crystal, system, functional, remark, "segregation energy of the most favorable segregation site, with respect to an interstitial site in bulk NiSi2 (negative for binding) [eV]"
interstitial H at the Σ3 (111)[1-10] symmetric tilt grain boundary in fluorite NiSi2, one solute atom per 0.88 nm², DFT-PBEsol, not checked against measurements, -1.36